DFT results

SrAg2SeTe (space group P3m1), (11-20) surface, 9.0 Å film by revTPSS (remark: doubtful: it includes the strain energy of another functional's geometry) => surface energy per unit area 0.38 J/m²
RbBaBr3 (space group Pmmn, no. 59), (100)-oriented surface, d_slab = 7.3 Å by HSE12s (remark: doubtful: it includes the strain energy of another functional's geometry) => surface energy per unit area 0.21 J/m²
Sr2Cu3Al6 (space group P-62m, no. 189), (10-10)-oriented surface, d_slab = 6.7 Å by HSE (remark: doubtful: it includes the strain energy of another functional's geometry) => surface energy per unit area 0.88 J/m²
HfSnS3Se (space group Imm2, no. 44), (110)-oriented surface, d_slab = 15.6 Å by DFT-LDA (remark: doubtful: it includes the strain energy of another functional's geometry) => surface energy per unit area 0.54 J/m²
Sr3GeO (space group Pnma, no. 62), (100)-oriented surface, d_slab = 3.5 Å by r²SCAN => surface energy per unit area 0.71 J/m²
SrMgPd2 (space group R-3m, no. 166), (11-20)-oriented surface, d_slab = 13.5 Å by r²SCAN => surface energy per unit area 0.93 J/m²
Zr2TiN (space group Immm, no. 71), (100)-oriented surface, d_slab = 9.9 Å by DFT-LDA (remark: doubtful: it includes the strain energy of another functional's geometry) => surface energy per unit area 2.49 J/m²
Pt2PdIn4 (space group R-3m), (10-11) surface, 7.2 Å film by DFT-LDA (remark: doubtful: it includes the strain energy of another functional's geometry) => surface energy per unit area 1.03 J/m²